- W3RuIr2(101) surface (space group P4/mmm, tetragonal), 10.7 Å thick: LDA vacuum work function 4.54 eV
- Nb5Ge(010) surface (space group Cmmm, orthorhombic), 13.5 Å thick: HSE06 vacuum work function 5.02 eV
- hexagonal magnesium diboride(10-11) surface, 10.6 Å thick: rMS-RPBEl vacuum work function 3.29 eV
- LaRu2GeP(100) surface (space group I4mm, tetragonal), 6.2 Å thick: r2SCAN vacuum work function 4.00 eV
- Ag4Cu (space group Pmmm), (110) surface, 6.8 Å film: PBEsol vacuum work function 4.65 eV
- iron diboride, (10-10) slab, about 10 Å thick, with manganese in place of the outermost iron: r2SCAN+SOC (remark: doubtful) vacuum work function 4.51 eV
- MnAsS4, Ge substituting for As in a sheet, 1 in 6: PBEsol vacuum work function 5.66 eV
- Ni4Cu(110) surface (space group I4/m, tetragonal), 3.9 Å thick: r2SCAN vacuum work function 4.43 eV
- MgScCu2Ga2 (space group P-3m1), (11-20) surface, 6.4 Å film: HSE06 vacuum work function 4.36 eV
- AgCu6(11-20) surface (space group R-3, rhombohedral), 10.2 Å thick: r2SCAN+SOC vacuum work function 4.46 eV
- YbCuAs2 (space group P4/nmm), (100) surface, 5.8 Å film: PBEsol vacuum work function 4.34 eV
- Ni3Au2CuSn6(10-10) surface (space group P-31m, trigonal), 12.2 Å thick: PBEsol vacuum work function 4.59 eV
- BaGa(11-20) surface (space group P6_3/mmc, hexagonal), 14.0 Å thick: HSEsol vacuum work function 2.69 eV
- W3Te4, (10-11) slab, about 14 Å thick, with selenium in place of the outermost tellurium: TASK vacuum work function 4.71 eV
- Pd8SbTe2, (100) film, about 7 Å thick (on the ordered crystal's own axes): PBEsol vacuum work function 4.56 eV
- CrRh5 (space group Cmmm), (010) surface, 5.6 Å film: PBEsol vacuum work function 4.93 eV